r2SCAN+rVV10 gives La-doped antipolar Pbca HfO2 (La on 12.5% of cation sites, compensating vacancies on 3.12% of O sites) with the dopants filling adjacent cation planes normal to the polar-phase b axis one after another (Hf28La4O62 supercell, zero stress) a mean qB(La) of 2.13 e, a mean qB(Hf) of 2.72 e and a mean qB(O) of -1.36 e.